DFT results

| formula | space group | system | functional | remark | (1-/2-) defect level above the top of the valence band [eV] | dε(-1/-2)/dP, referenced to the VBM [meV/GPa] | ∂(E_CBM − ε(-1/-2))/∂P [meV/GPa] |
|---|---|---|---|---|---|---|---|
| HfSiO4 | I41/amd | Al on Si's site next to B on Si's site, in its lowest form at each charge | DD-r²SCAN | the pair may not be bound; not checked against measurements | 2.28 | -2 | 26 |